First-principles data

Calculations on a lanthanum-for-hafnium substitution neighboring a fluorine-for-oxygen substitution in ferroelectric orthorhombic hafnium oxide (charge +1, spin 1/2, on the O site with 3 Hf at a mean 2.10 Å, about C1 symmetry, nucleus: O with 3 Hf at 2.03 to 2.14 Å, 4.54 Å from the atom with the most spin) with PBEsol on HSE06 geometries (remark: a lower, rearranged state exists; the electron may be partly the host's own) yield a ¹⁷O isotropic hyperfine coupling constant of -2.03 MHz, an anisotropic ¹⁷O hyperfine coupling constant b (A∥ = a + 2b) of -5.79 MHz, a ¹⁷O CQ of 1.11 MHz and a ∫(ρ↑ − ρ↓) dV over the atom's Voronoi cell of 0.036 electrons. Calculations on an O atom (bonded to 1 In, 1 Ga and 2 Zn; 3.56 Å from the defect) at interstitial H (charge -1; as a hydroxyl; nearest metals In at 2.7 Å, Zn at 2.7 Å, Zn at 2.7 Å, Ga at 2.9 Å and Zn at 3.0 Å) in amorphous 2:1:2 indium-gallium-zinc oxide with HSE06 on r²SCAN geometries (remark: such values missed their lab check; a learned potential made the glass; metals trap two of the electrons, and in HSE06 such forms are almost never as stable as charge +1; includes a lasting rearrangement of the glass; the sign means little, as η is near 1) yield a C_Q(¹⁷O) of -3.30 MHz. With DFT (r2SCAN), we obtain for one fluorine atom introduced into the amorphous Ir45Ta55 structure (mean over cells, without zero-point energy) (remark: not checked against measurements; a site's energy may be too low, if the glass itself settled; a most stable site has a host atom moved to another place, and a lower one may have been missed; the search's rougher settings may have chosen the wrong site or path; an unconverged hop may be higher; for H in metallic glasses such barriers are mostly above the measured ones; a learned potential made the glass) a diffusion activation energy of 2.33 eV. With hybrid DFT (HSE06), we obtain for interstitial H near the interface of SiO2 on Si0.75Ge0.25(110) strained to Si (0.2 Å into the Si0.75Ge0.25 from interface 1, bonded to 1 Si at charge +1, bonded to 1 Si at charge -1) (remark: one site in one model; shallow levels aren't counted; its rebonding leaves an atom further out short of a bond; its depth differs with its charge) an equilibrium trap charge state with the Fermi level at Ev of Si0.75Ge0.25 of 1 e and a most stable defect charge when the Fermi energy is at the bottom of the Si0.75Ge0.25 conduction band of -1 e. Calculations on oxygen in an interstitial position neighboring a phosphorus-for-silicon substitution in β-silicon nitride (charge 0, Cs symmetry, local vibrational mode: the highest of 3, mainly a stretch of P-O) with DFT (r2SCAN) yield a KE(defect O)/KE(mode) of 0.60, a KE(defect P)/KE(mode) of 0.33 and a tilt of the defect O atom's oscillation direction away from the c-axis of 90 °. With DFT (r2SCAN), we obtain for a silicon-for-zirconium substitution neighboring a calcium-for-zirconium substitution in baddeleyite (zirconia) (charge -2, C1 symmetry, local vibrational mode: the 3rd highest of 3) (remark: its lab check passed, but had no case like this; may lie within the host's longitudinal optical band) a ²⁸Si→³⁰Si isotope shift of the harmonic frequency for the defect's Si atom of -7.5 cm^-1. With RPBE on rescaled rev-vdW-DF2 geometries, we obtain for Co/Si-terminated CoSi(100) with one Si atom in the outermost plane replaced by Rh (remark: the same calculation in rev-vdW-DF2 missed its lab check on pure metals) a segregation energy relative to the equivalent site 4.4 Å below the surface (negative if this site is favored) of -0.55 eV. Calculations on Ru2Al3 (space group I4/mmm) (Os2Al3-type structure, in shear on (010) along [100], other stresses relaxed) with DFT (r2SCAN) (remark: past the first instability in r2SCAN) yield a τ_true at shear strain γ = 35% of 20.6 GPa. Calculations on the band of the antisymmetric C-H stretch of CH3 bonded to N (the highest in wavenumber of 3 such; one mode per cell) at the reacting site before the step O-H* + (O)2Hf(NEtMe)2* → (O)3Hf(NEtMe)* + HNEtMe (earlier: Hf(NEtMe)4 binds at O-H and loses NEtMe as HNEtMe, then the grafted group loses NEtMe as HNEtMe to another O-H) on amorphous SiO2 surface carrying 4.1 × 10¹⁴ OH/cm² (1.5 nm² cell) with DFT (PBEsol) (remark: one small patch, and a learned potential made the glass) yield an average length of the stretching bonds of 1.102 Å. Calculations on oxygen-vacancy–hydrogen complex near the interface of an amorphous HfO2 film on amorphous SiO2 (1.5 Å into the amorphous SiO2 from interface 1) with HISS (remark: one site in one model; the passivant doesn't stay bonded at the defect; its depth differs with its charge; the same calculation in HSE06 missed its lab check) yield a +3/+1 CTL referenced to the VBM of amorphous HfO2 of 2.77 eV. With r²SCAN+rVV10, we obtain for the band of the bend of CH bonded to two C (mixed with the C-C stretch of CH bonded to two C; the highest in wavenumber of 8 such; 2 modes per cell) at the reacting site after the step aniline → NHPh* + H* (aniline dissociates at a bond to H) on bare Cu(111) (0.9 nm² cell) (remark: not checked against measurements; the product may have lower forms) an IR intensity per cell with the field normal to the surface of 3.2 km/mol. Calculations on Sb_Mg-doped MgZnO2 (Pmc21) at 12.5% site fraction, 2.6×10²¹ Sb/cm³ (ordered alloy, periodic array of neutral dopants, at the undoped r2SCAN lattice, site symmetry m, no spin-orbit coupling) with LAK on r²SCAN geometries (remark: not checked against measurements; the host is distorted throughout the cell; another form is close in energy, and other methods may prefer it) yield a mean energy of the minority-spin Sb p level in the conduction band (above the valence band edge) of 4.92 eV, a bottom of the minority-spin Sb p level in the conduction band (above the valence band edge) of 3.90 eV, a top of the minority-spin Sb p level in the conduction band (above the valence band edge) of 6.60 eV, a filling of the minority-spin Sb p level in the conduction band of 0.0 % and a share on Sb of the minority-spin Sb p level in the conduction band of 39 %. Calculations on aqueous Si-O scission with H3PO4 as the etching species (SiH2(GeH3)-OH cluster for SiGe) (3 further explicit waters, etchant at 1 mol/L, direct path with no adduct) with ωB97M-V/SMD//B3LYP-D4 (remark: this method missed its lab check; the change with temperature is unreliable) yield an effective activation Gibbs energy at 80 °C (maximum rise above the lowest preceding minimum, reactants included) of 77.9 kJ mol⁻¹, a log10 of the Eyring rate constant per bond (s⁻¹) at 80 °C and 1 M etchant of 1.3, an effective activation Gibbs energy at 160 °C (maximum rise above the lowest preceding minimum, reactants included) of 93.2 kJ mol⁻¹ and a log10 of the Eyring rate constant per bond (s⁻¹) at 160 °C and 1 M etchant of 1.7. With r²SCAN with HSE06 band edges, we obtain for a phosphorus-for-zinc substitution in MgZn3Se4 (space group P-43m) (an ordered alloy) (remark: such peaks were too low in GaN) a PL band maximum ħω_max for radiative capture of a VBM hole in charge state 0 of 0.69 eV. Calculations on w-Al0.75Sc0.25N with 6.25% O on the anion sublattice and 2.08% compensating vacancies on the cation sublattice ((0001) film at +3% biaxial strain, one quasi-random Al35Sc12N45O3 cell, uniform polarization reversal through the layered hexagonal structure) with r²SCAN+rVV10 (remark: not checked against measurements) yield a barrier height for polarization switching of 108.7 meV per formula unit and a ΔE between final and initial polarization states, E_final − E_initial, with dopants kept on their original sites of 8.5 meV per formula unit. Calculations on an H atom (neighbours Ga at 1.73 Å (which has 2 O), Zn at 1.78 Å (4 O), Zn at 2.24 Å (4 O); nearest O at 2.66 and 2.67 Å) at an O vacancy holding one H (charge 0; as H on metal; the missing O was bonded to 1 Ga and 2 Zn; nearest metals Zn at 1.6 Å, Zn at 1.8 Å, Ga at 2.2 Å, Zn at 3.3 Å and Ga at 3.3 Å) in underdense amorphous InGaZnO4 of density 5.53 g/cm³ with DFT (r2SCAN) (remark: not checked against measurements; a learned potential made the glass; this form is never the stable one in HSE06) yield a one-third of the trace of the ¹H hyperfine tensor of 107 MHz, a principal hyperfine parameter Aii of ¹H (smallest in magnitude) of 102 MHz, a principal hyperfine parameter Aii of ¹H (second largest in magnitude) of 103 MHz and a largest-magnitude principal value of the ¹H hyperfine tensor of 115 MHz.